DFT results

According to r²SCAN, ScMgAu2Si2 (scandium magnesium gold silicide) (space group No. 187) has a NN Au–Si separation of 2.49 Å, a NN Sc–Si separation of 2.78 Å and a NN Mg–Au separation of 2.84 Å.
At the r²SCAN level, intermetallic Hf2RhCu (space group No. 123) (remark: metallic, and in good metals electrons carry most of the heat) shows a K/G of 3.47, a longitudinal speed of sound of 4.22 km/s, a transverse speed of sound of 1.93 km/s, an average speed of sound of 2.17 km/s, a Debye temp. of 252 K and a minimum lattice thermal conductivity κ_min of 0.68 W/(m K).
According to r²SCAN, BiCuP2O8 (space group No. 11) has a K/G of 1.16, a longitudinal speed of sound of 3.48 km/s, a transverse speed of sound of 2.20 km/s, an average speed of sound of 2.43 km/s, a Debye temp. of 308 K and a minimum lattice thermal conductivity κ_min of 0.80 W/(m K).
At the r²SCAN level, Ba2RhPtGa6 (space group R-3m) shows a ρλ along the worst axis of 34.1 ×10⁻¹⁶ Ω m².
According to r²SCAN, Cr3Ni7 (space group C2/m) has a plasma frequency of 2.22 eV, a vF,rms of 1.36 ×10⁵ m/s, a λ × ρ0 of 15.8 ×10⁻¹⁶ Ω m², a smallest principal plasma frequency of 1.58 eV, a maximum plasma energy ħω_p of 3.00 eV and a resistivity–mean free path product along the best axis of 10.0 ×10⁻¹⁶ Ω m².
At the r²SCAN+rVV10 level, SrLa2AlN (strontium lanthanum aluminum nitride) (space group No. 123) shows a ρλ along the worst axis of 34.2 ×10⁻¹⁶ Ω m².
At the r²SCAN level, intermetallic MgZrRh4Zn2 (space group No. 123) shows a ρλ along the worst axis of 13.9 ×10⁻¹⁶ Ω m².
According to r²SCAN+rVV10, KLiAgI3 (space group P21/m) has a magnitude of the Li quadrupole coupling constant of 0.036 MHz, a highest Li NQR frequency of 0.020 MHz, a silver electric field gradient (Vzz) of 2.77 ×10²¹ V/m² and an asymmetry parameter of the electric field gradient at Ag of 0.67.
According to r²SCAN, LiGaSe2O8 (space group No. 12) has an O 2p orbital occupancy per atom of 4.9 and a centroid of the occupied O 2p PDOS (E_VBM = 0) of -2.59 eV.
According to r²SCAN, Mn2FeS4 (space group Imma) has an average QTAIM charge of Mn of 1.30 e, an average QTAIM charge of Fe of 1.31 e and an average QTAIM charge of S of -0.98 e.
At the r²SCAN level, olivine-type CaYGaO4 (space group Pnma) shows an electron effective mass of 0.46 m₀.
According to r²SCAN, Rb2OsF6 (space group I4/mmm) has a NN Os–F separation of 1.91 Å and a NN Rb–F separation of 3.02 Å.
At the r²SCAN level, NaAgCdS2 (sodium silver cadmium sulfide) (space group No. 156) shows an electron effective mass of 0.18 m₀.
According to HSE06, BaNiN (space group P42/mmc) has a highest Ni on-site moment magnitude within atom-centered spheres of 0.81 μ_B and a highest N on-site moment magnitude within atom-centered spheres of 0.29 μ_B.
According to r²SCAN, intermetallic La8CoIrPd2 (space group No. 10) has a ρλ along the worst axis of 34.4 ×10⁻¹⁶ Ω m².
According to r²SCAN, Ag2TiTeO6 (space group R3) has an average QTAIM charge of Ag of 0.74 e, an average QTAIM charge of Ti of 2.33 e, an average QTAIM charge of Te of 3.38 e and an average QTAIM charge of O of -1.20 e.
At the r²SCAN+rVV10 level, KAuThTe3 (potassium gold thorium telluride) (space group No. 63) shows a volume of 33.0 Å³/atom.
At the r²SCAN level, CoLaGeSi2 (space group No. 107) shows a silicon electric field gradient (Vzz) of 6.38 ×10²¹ V/m² and an asymmetry parameter of the electric field gradient at Si of 0.37.
According to r²SCAN+U, K2CoPt2O6 (potassium cobalt platinum oxide) (space group No. 12) has a Co local moment of 2.61 μ_B.
According to r²SCAN+rVV10 shifted to the HSE06 gap, C6H18N2O6S2Zn (space group No. 15) has an energy at which direct absorption first reaches 1 per micrometre of 6.44 eV, a calculated onset–gap separation (E_onset − E_gap) of 0.10 eV, an energy at which direct absorption first reaches 10 per micrometre of 6.52 eV, a direct absorption coefficient at 589 nm of 0.00 per μm and a photovoltaic efficiency limit of a 0.5 μm film from direct optical transitions of 0.0 %.
At the r²SCAN level, Ba4Cr2TaS9 (barium chromium tantalum sulfide) (space group No. 150) shows a NN Cr–S separation of 2.36 Å, a NN Ta–S separation of 2.43 Å and a NN Ba–S separation of 3.08 Å.
According to r²SCAN+rVV10, Rb2LiAlP2 (rubidium lithium aluminum phosphide) (space group No. 72) has a phosphorus electric field gradient (Vzz) of -2.27 ×10²¹ V/m² and an asymmetry parameter of the electric field gradient at P of 0.16.
According to r²SCAN + SOC, IrPTe (space group P213) has a valence-band spin splitting of 140 meV, a conduction band spin-splitting energy of 1 meV and a spin-splitting strength α in the conduction band of 0.07 eV Å.
At the r²SCAN level, intermetallic Sr3Mg2Au4 (space group No. 12) shows an Im ε_inter at ħω = 3 eV of 3.7 and an Im ε_inter at ħω = 5 eV of 4.2.
At the r²SCAN+rVV10 level, C10H16B2Cl6P2 (space group Cmc21) shows a volume of 12.9 Å³/atom.
According to r²SCAN, intermetallic Hf2ZrIn3 (space group No. 65) (remark: metallic, and in good metals electrons carry most of the heat) has a K/G of 1.78, a longitudinal speed of sound of 4.24 km/s, a transverse speed of sound of 2.40 km/s, an average speed of sound of 2.67 km/s, a Debye temp. of 286 K and a minimum lattice thermal conductivity κ_min of 0.65 W/(m K).
At the r²SCAN level, intermetallic MgAu5Zn2 (space group No. 42) shows a volume of 16.6 Å³/atom.
At the r²SCAN+U+rVV10 level, Ag2FeI4 (space group I-42m) shows a magnitude of the I quadrupole coupling constant of 291 MHz and a highest I NQR frequency of 80.6 MHz.
At the r²SCAN level, intermetallic Y2RhIrGa2 (space group No. 26) (remark: metallic, and in good metals electrons carry most of the heat) shows a K/G of 3.00, a longitudinal speed of sound of 4.44 km/s, a transverse speed of sound of 2.13 km/s, an average speed of sound of 2.40 km/s, a Debye temp. of 268 K and a minimum lattice thermal conductivity κ_min of 0.68 W/(m K).
At the r²SCAN+rVV10 shifted to the HSE06 gap level, Na2PHS4 (space group No. 31) shows an energy at which direct absorption first reaches 1 per micrometre of 3.82 eV, a calculated onset–gap separation (E_onset − E_gap) of 0.52 eV, an energy at which direct absorption first reaches 10 per micrometre of 4.69 eV, a direct absorption coefficient at 589 nm of 0.00 per μm and a photovoltaic efficiency limit of a 0.5 μm film from direct optical transitions of 0.2 %.
According to r²SCAN, PrIrGe (praseodymium iridium germanide) (space group No. 62) (remark: metallic, and in good metals electrons carry most of the heat) has a K/G of 2.35, a longitudinal speed of sound of 4.08 km/s, a transverse speed of sound of 2.13 km/s, an average speed of sound of 2.38 km/s, a Debye temp. of 260 K and a minimum lattice thermal conductivity κ_min of 0.63 W/(m K).
At the r²SCAN level, ordered Rb0.5Na0.5Tl2 (space group No. 191) shows an Im ε_inter at ħω = 0.5 eV of 12, an Im ε_inter at ħω = 0.75 eV of 13, an Im ε_inter at ħω = 1 eV of 23, an Im ε_inter at ħω = 1.25 eV of 32, an Im ε_inter at ħω = 1.5 eV of 28 and an Im ε_inter at ħω = 2 eV of 21.